- Ni<sub>3</sub>Pt<sub>2</sub> in I4/mmm: optB88-vdW calculated band-gap energy 0.0 eV
- BiO<sub>8</sub>V<sub>2</sub>Y in I-4m2, (100) surface, 7.2 Å thick film: PET-OMat-S (machine-learned potential) E<sub>surf</sub> 0.4 J m⁻²